{"formula": "W₂La₃Li₃O₁₂", "sg": "P1", "xc": "HSE06 hybrid DFT", "calculated least direct gap [eV]": 4.70}
{"formula": "Lu₂Tl₃Br₉", "sg": "P3̄m1", "xc": "DFT (PBE)", "net moment [μB per atom]": 0.0}
{"formula": "potassium tetrafluoroaluminate", "sg": "P4/mbm", "xc": "HSE06 hybrid DFT", "calculated least direct gap [eV]": 9.58}
{"formula": "SnHgNiBa₆", "sg": "Immm", "xc": "r2SCAN meta-GGA", "largest atomic moment [μB]": 0.33}
{"formula": "manganese tetrafluoride", "sg": "Cmce", "xc": "r2SCAN+U", "density [g/cm³]": 3.72, "energy above competing phases [meV/atom]": 43}
{"formula": "AlAcCl₆", "sg": "C2", "xc": "HSE06 hybrid DFT", "calculated least direct gap [eV]": 6.58}
{"formula": "K3CoS3", "sg": "C2/m", "xc": "r2SCAN meta-GGA", "largest atomic moment [μB]": 2.56, "magnetisation [T]": 0.00, "lead of parallel spins over the best other order [meV per magnetic atom]": -19}
{"formula": "double perovskite OsInSr₂O₆", "xc": "r2SCAN meta-GGA", "volume [Å³ per atom]": 13}
{"formula": "InFeCs₂F₆", "sg": "Fm3̄m", "xc": "r2SCAN meta-GGA", "calculated band gap [eV]": 1.3}
{"formula": "calcite-type magnesium carbonate", "xc": "r2SCAN meta-GGA", "calculated least direct gap [eV]": 6.42}
{"formula": "AuCsI₂", "sg": "I4₁/amd", "xc": "HSE06 hybrid DFT", "calculated band gap [eV]": 3.4}
{"formula": "CoMgO₂", "sg": "Fd3̄m", "xc": "r2SCAN+U", "largest atomic moment [μB]": 2.62, "magnetisation [T]": 0.92, "lead of parallel spins over the best other order [meV per magnetic atom]": 2}